First-principles data

| Compound | Space group | Theory | Remark | ω_max(Γ) [1/cm] |
|---|---|---|---|---|
| TaNbC2 | P-6m2 | MACE-MPA-0 (machine-learned potential) | without LO-TO splitting | 479 |